Computed values

Crystal	Case	Functional	Remark	E$_{des}$ of the etch product [eV]
bare ($\bar{1}$11) surface of monoclinic HfO$_2$	reaction Hf(SCH3)4* + 4 H* (on O) → Hf vacancy holding 4 H + Hf(SCH3)4(g) at a top Hf atom (originally bonded to 6 O), 1.31 nm² supercell	r²SCAN+rVV10	not checked against measurements; a state may be metastable; the last uptake includes an O atom's return to its site	5.01
amorphous AlF3	reaction Al(NMe2)* + 2 F* → Al vacancy + AlF2(NMe2)(g) at a top Al atom (originally bonded to 5 F), 1.39 nm² cell	rev-vdW-DF2//r²SCAN+rVV10	not checked against measurements; one site of one small amorphous model	3.61
amorphous Al$_2$O$_3$ (7.2 F nm⁻²)	reaction Al(CO)2* + 3 F* → Al vacancy + AlF3(CO)2(g) at a top Al atom (originally bonded to 2 O and 2 F), 1.11 nm² supercell	HSE06-D3(BJ)//r²SCAN+rVV10	not checked against measurements; a state may be metastable; one patch of a glass that a learned potential made; the surface is metastable, as it has a lower form	1.84
HfF$_4$ in the amorphous phase	reaction Hf(acac)4* → Hf vacancy + Hf(acac)4(g) at a top Hf atom (originally bonded to 6 F), 1.39 nm² supercell	r²SCAN+rVV10	not checked against measurements; a state may be metastable; crowded by its periodic images; includes a rearrangement of the surface; one site of one small amorphous model	2.98
HfF$_4$ (100) surface	reaction HfH4* → Hf vacancy + HfH4(g) at a top Hf atom (originally bonded to 6 F), 1.52 nm² supercell	HSE06-D3(BJ)//r²SCAN+rVV10	not checked against measurements	4.14
In$_2$O$_3$(111) (bixbyite, Ia-3, fluorinated surface, 3.4 F/nm²)	reaction In(NMe2)* + 2 F* → In vacancy + InF2(NMe2)(g) at a top In atom (originally bonded to 3 O and 3 F), 1.78 nm² supercell	ωB97M-V//r²SCAN+rVV10	not checked against measurements	6.30
fluorinated w-ZnO(10$\bar{1}$0) (11.9 F/nm²)	reaction Zn(CH3CN)* + 2 F* → Zn vacancy + ZnF2(CH3CN)(g) at a top Zn atom (originally bonded to 4 F and 1 O), 1.34 nm² supercell	ωB97M-V//r²SCAN+rVV10	not checked against measurements; the surface is metastable, as it has a lower form	2.96
(010) surface of fluorinated β-Ga$_2$O$_3$, 11.6 F atoms/nm²	reaction Ga(SCH3)2* + F* → Ga vacancy + GaF(SCH3)2(g) at a top Ga atom (originally bonded to 3 F and 2 O), 1.37 nm² supercell	RPBE//r²SCAN+rVV10	not checked against measurements; a state may be metastable; the surface is metastable, as it has a lower form	2.21